* Ti4P3 [I-43d], (100) surface, ending in P over 2 Ti: DFT-r2SCAN work function 4.4 eV
* CoTi2S4 [C2/m], (100) surface, ending in 2 S over Ti: DFT-r2SCAN work function 5.6 eV
* Ir₅Mg₂GeB₂ [P4/mbm], (210) surface plane, Mg termination above IrGe (out of Ir₃Ge) and Mg: DFT-r2SCAN work function 4.6 eV
* Os₂Ba₆ON₆ [R-3], (01-12) surface plane, half a plane of Ba termination above O: DFT-r2SCAN work function 2.5 eV